P replacing Si at the (211) twin in C11b-structured WSi2, one Si atom replaced by solute per 0.85 nm² of GB, 3.4 Å from the boundary plane | r2SCAN meta-GGA (remark: not checked against measurements) | energy change on moving the solute from a substitutional site in bulk WSi2 to the segregation site -0.16 eV